DFT results

When GeSiO4 (space group C2) is calculated with DFT (PBE), the calculated electronic band gap is 4.33 eV.
We ran PBE+D3(BJ) on a sheet of VSn2SSe5 (space group Cm) (2 layers) and found that its calculated electronic band gap is 0.00 eV.